Computed values

Crystal; System; Theory; Remark; ΔE_B(Ga 2p) with respect to the pristine-film Ga average [eV]
In-Ga-Zn oxide (amorphous, 1:2:1 metal atomic ratio); "Ga atom (with a share of the trapped electrons; neighbours O at 1.83, 1.89 and 1.91 Å; nearest metal In at 2.92 Å; 1.68 Å from the defect) at an O vacancy (charge 0; the missing O was bonded to 1 In and 2 Ga; nearest metals In at 1.6 Å, Ga at 1.7 Å, Ga at 2.9 Å, In at 3.1 Å and Zn at 3.4 Å)"; LAK ΔSCF on r²SCAN geometries; "not checked against measurements; a learned potential made the glass; includes a lasting rearrangement of the glass"; -0.51